TiCoNiAl (P4/nmm) by PBEsol → mass per unit volume 6.508 g/cc, mean distance to the closest neighbouring atom 2.474 Å
AuCuO<sub>2</sub> (R-3m), on the lattice of YCuO2 by PBEsol → calculated band gap 0.00 eV